optB88-vdW run on tetragonal LiZn₂GaS₄ (I-42m, tetragonal) finished: hole mass (harmonic mean over directions) = 0.536 m_e, shear modulus (Hill average) = 28.14 GPa, Young's modulus (Hill average) = 72.81 GPa, elastic constant C11 = 84.32 GPa, elastic constant C12 = 48.50 GPa
r2SCAN+D3(BJ) run on monoclinic HfZr₃O₈ (Pm, monoclinic) finished: hole mass (harmonic mean over directions) = 1.176 m_e
r2SCAN meta-GGA run on rhombohedral Ti₂Pt₂GePb (R3m, rhombohedral) finished: hole mass (harmonic mean over directions) = 0.634 m_e
r2SCAN+D3(BJ) run on orthorhombic In₂S₂BrI (Pmm2, orthorhombic) (remark: doubtful) finished: hole mass (harmonic mean over directions) = 0.609 m_e
GGA-PBEsol run on triclinic BaSr₂Pb₃Se₅S (P1, triclinic) finished: hole mass (harmonic mean over directions) = 0.331 m_e, shear modulus (Hill average) = 26.48 GPa, Young's modulus (Hill average) = 67.27 GPa, highest zone-centre vibration of the computed cell = 189.0 cm⁻¹, energy of mixing from BaSr2Pb3S6 and BaSr2Pb3Se6 in the C2/m structure = 3.598 meV/atom, Poisson's ratio (Hill average) = 0.270
vdW-DF3-opt1 run on tetragonal K₂GaH₅ (P4/mmm, tetragonal) finished: hole mass (harmonic mean over directions) = 0.668 m_e, shear modulus (Hill average) = 16.16 GPa, Young's modulus (Hill average) = 39.22 GPa, elastic constant C11 = 45.88 GPa, elastic constant C12 = 1.03 GPa
r2SCAN meta-GGA run on monoclinic Ca₃Hf₂ZrN₆ (C2/m, monoclinic) finished: hole mass (harmonic mean over directions) = 0.403 m_e, highest zone-centre vibration of the computed cell = 626.9 cm⁻¹, energy of mixing from CaHfN2 and CaZrN2 in the R-3m structure = 0.782 meV/atom
TPSS run on rhombohedral HfTeCl₂ (R3m, rhombohedral) finished: hole mass (harmonic mean over directions) = 0.553 m_e
rSCAN run on cubic YSeCl (F-43m, cubic) (remark: doubtful) finished: hole mass (harmonic mean over directions) = 0.705 m_e
r2SCAN meta-GGA run on monoclinic Na₂Ga₂O₂SSe (Pm, monoclinic) finished: hole mass (harmonic mean over directions) = 0.694 m_e
HSE06 hybrid DFT run on trigonal RbMgInBr₆ (P312, trigonal) (remark: doubtful) finished: hole mass (harmonic mean over directions) = 1.612 m_e
mTASK run on orthorhombic Au₂TiSe₃ (Imm2, orthorhombic) finished: hole mass (harmonic mean over directions) = 0.462 m_e
LAK run on TiSiO4 (C2221) (remark: doubtful) finished: hole mass (harmonic mean over directions) = 1.654 m_e
GGA-PBEsol run on orthorhombic NaH₂SI (Pmma, orthorhombic) finished: hole mass (harmonic mean over directions) = 0.849 m_e, shear modulus (Hill average) = 4.85 GPa, Young's modulus (Hill average) = 12.91 GPa, Poisson's ratio (Hill average) = 0.331, longitudinal speed of sound in a polycrystal = 2.712 km/s
rev-vdW-DF2 run on Mo3S4SeTe (Cm) finished: hole mass (harmonic mean over directions) = 0.964 m_e
r2SCAN meta-GGA run on CuMn2InTe4 (I-42m) finished: hole mass (harmonic mean over directions) = 0.536 m_e, largest spin moment on one atom = 4.435 μB
GGA-PBEsol run on rhombohedral KRhTe₂ (R-3m, rhombohedral) (remark: doubtful) finished: hole mass (harmonic mean over directions) = 0.549 m_e
GGA-PBEsol run on tetragonal Cs₃RbS₂ (P-4m2, tetragonal) finished: hole mass (harmonic mean over directions) = 1.928 m_e, shear modulus (Hill average) = 6.54 GPa, Young's modulus (Hill average) = 17.29 GPa, elastic constant C11 = 24.43 GPa, elastic constant C12 = 13.99 GPa
GGA-PBEsol run on trigonal CaZnO₂ (P3₁21, trigonal) (remark: doubtful) finished: hole mass (harmonic mean over directions) = 3.494 m_e
mBJ run on rhombohedral SrAl₂SnO₆ (R3, rhombohedral) (remark: doubtful) finished: hole mass (harmonic mean over directions) = 3.772 m_e
r2SCAN meta-GGA run on Mg2CdZnS4 (R3m) (remark: doubtful: two programs disagree under PBEsol) finished: hole mass (harmonic mean over directions) = 1.186 m_e
GGA-PBEsol run on RbVOBr2Cl2 (C2) (remark: doubtful) finished: hole mass (harmonic mean over directions) = 3.027 m_e
BLYP run on Pb3HgSeTe3 (Amm2) (remark: doubtful: it relaxed to a cell whose proportions differ from the given one's by over 8%) finished: hole mass (harmonic mean over directions) = 0.320 m_e
r2SCAN meta-GGA run on triclinic W₂O₂I₅Br₃ (P1, triclinic) (remark: doubtful) finished: hole mass (harmonic mean over directions) = 0.789 m_e